Simulation summary

With HSE06, we obtain for PbSnSr₄ (#11) a calculated min. direct gap of 0.50 eV.
With HSE06, we obtain for FNTi (#109) a calculated min. direct gap of 3.32 eV.
With HSE06, we obtain for Cl₂NbSe₂Ta (#156) a calculated min. direct gap of 1.80 eV.
With HSE06, we obtain for defect chalcopyrite Al₂CdS₄ a calculated min. direct gap of 4.00 eV. Measurements on it find a band gap of 4.2 eV (tetragonal, approximate).